| compound | system | method | remark | result |
|---|---|---|---|---|
| Si0.5Ge0.5 (100) (2x1, H termination, 1 H/dimer atom) | reaction Si-H* + Hf(NMe2)4 → Si-Hf(NMe2)3* + HNMe2 (ligand exchange on a hydrogen-ended surface), 1.22 nm² simulation cell | transition-state theory on r²SCAN+rVV10 | not checked against measurements; a lower path may exist; one random arrangement of the alloy | log10 of the rate constant of crossing the barrier in s⁻¹ (from the adsorbed state, 100 °C) 5.9; log10 of the rate constant of crossing the barrier in s⁻¹ (from the adsorbed state, 200 °C) 7.4; log10 of the rate constant of crossing the barrier in s⁻¹ (from the adsorbed state, 300 °C) 8.4; log10 of the rate constant of crossing the barrier in s⁻¹ (from the adsorbed state, 400 °C) 9.1 |
| amorphous Ga2O3 | Ga atom (neighbours O at 1.91, 1.98, 2.01, 2.03 and 2.29 Å; nearest metal Ga at 2.81 Å; 1.71 Å from the defect) with the most spin in its sphere at an O vacancy (charge +1; the missing O was bonded to 3 Ga; nearest metals Ga at 1.7 Å, Ga at 2.0 Å, Ga at 2.8 Å, Ga at 3.1 Å and Ga at 3.4 Å) | LAK on r²SCAN geometries | a learned potential made the glass; it may ionize in a larger cell; this form is never the stable one in HSE06 | net s spin on the atom (in its PAW sphere) 0.083 electrons; net p spin on the atom (in its PAW sphere) 0.048 electrons; net d spin on the atom (in its PAW sphere) 0.006 electrons |
| V–In pair (neutral atoms, isolated) | pair energy minus the sum of the isolated-atom energies, lowest state found | scalar-relativistic ωB97M-V | not checked against measurements | interaction energy (0.6 Å apart) 1036.0 eV; interaction energy (0.7 Å apart) 588.7 eV; interaction energy (0.8 Å apart) 355.9 eV; interaction energy (0.9 Å apart) 226.7 eV; interaction energy (1 Å apart) 149.5 eV; interaction energy (1.1 Å apart) 100.6 eV |
| L12 Ni3Sn | r2SCAN-relaxed structure | r²SCAN+SOC | - | product ρλ of resistivity and mean free path (constant mean free path) 29.7 ×10⁻¹⁶ Ω m² |